Computed values

Crystal  Space group  Case  Theory  Remark  Result  expt.
trigonal Ca2PH  P3m1  -  PBEsol  doubtful  hole mass (harmonic mean over directions) 1.726 m_e  -
chalcopyrite ZnGeP2  -  -  PBEsol  -  hole mass (harmonic mean over directions) 0.185 m_e; melting point 1032 K  hole mass = 0.5 m_e (260 to 430 K, transport), melting point = 1025 °C (chalcopyrite)
GePb2O6  C222  -  r2SCAN  doubtful  hole mass (harmonic mean over directions) 5.832 m_e  -
PbMg2I6  R3m  -2.4% uniaxial strain along [0001], other dimensions held  PBE+D3(BJ)  -  hole mass (harmonic mean over directions) 1.071 m_e; energy relative to the unstrained cell 1.592 meV/atom; uniaxial stress, positive in tension -0.617 GPa  -
monoclinic SbFeO2F2  C2/c  +2% equibiaxial strain in (100), other strain components zero  r2SCAN  doubtful  hole mass (harmonic mean over directions) 1.439 m_e  -
Li6TeO6  R-3  +3.6% biaxial strain in the (0001) plane  PBEsol  doubtful  hole mass (harmonic mean over directions) 6.901 m_e  -
TiSiC2  P63mc  -3% biaxial strain in the (0001) plane  PBE  -  hole mass (harmonic mean over directions) 0.338 m_e; energy relative to the unstrained cell 24.53 meV/atom; mean in-plane stress, positive in tension -11.49 GPa  -
orthorhombic Cd2ZnF2Br4  Pmmm  -  PBEsol  doubtful  hole mass (harmonic mean over directions) 1.002 m_e  -
orthorhombic magnesium lead zirconium sulfide MgPbZr2S6  Pmm2  -  PBEsol  -  hole mass (harmonic mean over directions) 0.917 m_e  -
GaSc2Al3N6  Amm2  -  PBEsol  -  hole mass (harmonic mean over directions) 0.456 m_e  -
tetragonal Sr6CN2Se  P4/mmm  -  r2SCAN  -  hole mass (harmonic mean over directions) 0.234 m_e  -
NaScHf2O6  Pmm2  -  PBEsol  doubtful  hole mass (harmonic mean over directions) 1.814 m_e  -